[HSE06 hybrid DFT] an As vacancy with added O near the interface of Al2O3 on Ga-terminated GaAs(001), 1.7 Å into the GaAs from interface 1, the upper cation-terminated (001) face of GaAs against Al2O3 (remark: one site in one model; this method missed its lab check): isotropic Ga-69 hyperfine coupling of the atom with the most spin (charge state 0) = 3148.2 MHz